Zn3Si2GeN6 (C2/m)
functional: WC
remark: doubtful: it includes the strain energy of another functional's geometry
energy of mixing from ZnSiN2 and ZnGeN2 in the R-3m structure: 11.10 meV/atom